Simulation summary

r²SCAN predicts that the H–Zr complex (H_i–Zr_Ga) in monoclinic gallium sesquioxide (charge 0, at a 6-fold site of Ga, Cs symmetry, local vibrational mode: the highest of 3) has a change in harmonic wavenumber upon deuteration at the defect's H site of -413.5 1/cm and a ratio of harmonic wavenumbers before and after replacing the H atom in the defect with deuterium of 1.376.

r²SCAN gives the O–As complex (OAs–AsGa) in cubic gallium monoarsenide (charge +1, C3v symmetry, local vibrational mode: the only one, 2-fold degenerate) a ν_harm(¹⁸O) − ν_harm(¹⁶O) for isotopic substitution of the defect O of -22.1 1/cm.